Simulation summary

[PET-OMat-S (machine-learned potential)] hexagonal V3As2Se3 (P-62m, no. 189) (remark: not the ground state): bulk modulus = 68 GPa
[DFT (LDA)] tetragonal ZnSnO2 (P4/nmm, no. 129): calculated band gap = 1.26 eV
[PET-OMAD-S (machine-learned potential)] SiGe (P3m1), +1.5% shear strain between [1-100] and [0001]: energy relative to the unstrained cell = 0.626 meV/atom, shear stress = 0.617 GPa
[PET-MAD-S 1.6 (machine-learned potential)] rhombohedral MgZnSe2 (R3m, no. 160): lowest optical phonon at the zone centre (negative if imaginary) = 55.88 cm⁻¹
[LAK] NiAuSn8 (C222): density of states within about 0.2 eV of the Fermi level = 0.320 states/eV per atom
[r2SCAN+D3(BJ)] trigonal MgZn3S4 (P3m1, no. 156), -1.5% biaxial strain in the (0001) plane: lowest optical phonon at the zone centre (negative if imaginary) = 51.24 cm⁻¹
[TPSS] C49 titanium disilicide (Cmcm, no. 63), -0.75% biaxial strain in the (001) plane (remark: doubtful: the average over energy may be far from the value at the Fermi level itself, and can even change the other way): density of states within about 0.2 eV of the Fermi level = 0.257 states/eV per atom
[PET-OMAD-S (machine-learned potential)] wurtzite InAs (P63mc), -2% uniaxial strain along [1-100]: energy relative to the unstrained cell = 2.327 meV/atom, uniaxial stress, positive in tension = -1.292 GPa